[DFT-r2SCAN] La4RuRh2 in C2/m: elastic constant C44 = 11.4 GPa, elastic constant C55 = 23.7 GPa, elastic constant C66 = 14.9 GPa, elastic constant C15 = 7.3 GPa, elastic constant C25 = -9.0 GPa, elastic constant C35 = 5.8 GPa
[DFT-r2SCAN] Sc3SbSe2 in C2/c, no. 15: elastic constant C44 = 62.3 GPa, elastic constant C55 = 64.1 GPa, elastic constant C66 = 47.8 GPa, elastic constant C15 = -23.9 GPa, elastic constant C25 = 22.9 GPa, elastic constant C35 = 0.1 GPa
[DFT-r2SCAN] Nb4NiBi2 in I4/mcm, no. 140: elastic constant C11 = 167 GPa, elastic constant C12 = 59.3 GPa, elastic constant C13 = 89.6 GPa, elastic constant C33 = 257 GPa, elastic constant C44 = 60.1 GPa, elastic constant C66 = 47.2 GPa
[DFT-r2SCAN] La3ONS2 in C2/m, no. 12: elastic constant C46 = 9.9 GPa